Computed values

When ZnGa₃Al₄ (Imm2, No. 44) is calculated with r²SCAN, the Zn 3d projected DOS at the Fermi level (states/eV per Zn atom) is 0.012, the Ga 4s projected DOS at the Fermi level (states/eV per Ga atom) is 0.083, the Ga 4p projected DOS at the Fermi level (states/eV per Ga atom) is 0.30 and the Al 3p projected DOS at the Fermi level (states/eV per Al atom) is 0.23. When Sc₂FeRu₃ (R3̄m, No. 166) is calculated with r²SCAN, the Sc 3d projected DOS at the Fermi level (states/eV per Sc atom) is 0.33, the Fe 3d projected DOS at the Fermi level (states/eV per Fe atom) is 0.50 and the Ru 4d projected DOS at the Fermi level (states/eV per Ru atom) is 0.86. We ran r²SCAN on Mg₂CuZn (Cmcm, No. 63) and found that its Cu 3d projected DOS at the Fermi level (states/eV per Cu atom) is 0.041 and its Zn 3d projected DOS at the Fermi level (states/eV per Zn atom) is 0.005. When Ni11In5 (P2/m) is calculated with r²SCAN, the Ni 3d projected DOS at the Fermi level (states/eV per Ni atom) is 0.76, the In 5s projected DOS at the Fermi level (states/eV per In atom) is 0.061 and the In 5p projected DOS at the Fermi level (states/eV per In atom) is 0.16. We ran r²SCAN on SrMg₅Sn₂ (Immm, No. 71) and found that its Sr 4d projected DOS at the Fermi level (states/eV per Sr atom) is 0.37, its Sn 5s projected DOS at the Fermi level (states/eV per Sn atom) is 0.037 and its Sn 5p projected DOS at the Fermi level (states/eV per Sn atom) is 0.31. We ran r²SCAN on SrAg₄In (F4̄3m, No. 216) and found that its Sr 4d projected DOS at the Fermi level (states/eV per Sr atom) is 0.41, its Ag 4d projected DOS at the Fermi level (states/eV per Ag atom) is 0.043, its In 5s projected DOS at the Fermi level (states/eV per In atom) is 0.062 and its In 5p projected DOS at the Fermi level (states/eV per In atom) is 1.03. We ran r²SCAN on La2YAg3 (P4/mmm) and found that its La 5d projected DOS at the Fermi level (states/eV per La atom) is 1.16, its La 4f projected DOS at the Fermi level (states/eV per La atom) is 0.11, its Y 4d projected DOS at the Fermi level (states/eV per Y atom) is 0.79 and its Ag 4d projected DOS at the Fermi level (states/eV per Ag atom) is 0.065. We ran r²SCAN on Mg3Pt5 (Cmmm) and found that its Pt 5d projected DOS at the Fermi level (states/eV per Pt atom) is 0.50.